formula & system & functional & remark & initial-state O 1s binding-energy shift (relative to its element's mean in the defect-free film) [eV] & initial-state O 1s binding-energy shift (relative to the same atom without the defect) [eV] \\
\hline
amorphous InGaZnO4 generated with a cooling rate of 270 K/ps & O atom (bonded to 2 In and 1 Ga; 2.68 Å from the defect) at interstitial H (charge -1; as a hydroxyl; nearest metals Ga at 2.5 Å, In at 2.7 Å, Zn at 3.0 Å, In at 3.4 Å and In at 3.5 Å) & r2SCAN & not checked against measurements; a learned potential made the glass; it may ionize in a larger cell; metals trap two of the electrons, and in HSE06 such forms are almost never as stable as charge +1; without the cell's charged background, about 0.2 eV higher per unit of positive charge; with the core hole its sign may differ & -0.22 & -0.02 \\